formula & space group & theory & result \\
\hline
rhombohedral K$_{7}$CaGd$_{2}$B$_{15}$O$_{30}$ & R32 & DFT (r2SCAN) & electrons per atom (filled shells, K 3p) 6.0; band centre from the valence band top (filled shells, K 3p) -11.59 eV; electrons per atom (filled shells, Gd 5d) 1.1; band centre from the valence band top (filled shells, Gd 5d) -2.71 eV; electrons per atom (filled shells, Gd 4f) 7.1; band centre from the valence band top (filled shells, Gd 4f) -1.67 eV \\
tetragonal Y$_{2}$Ni$_{3}$PdAs$_{4}$ & P$\bar{4}$m2 & DFT (r2SCAN) & band centre from the Fermi level (filled shells, As 4s) -12.08 eV; electrons per atom (filled shells, As 4p) 3.7; band centre from the Fermi level (filled shells, As 4p) -4.54 eV \\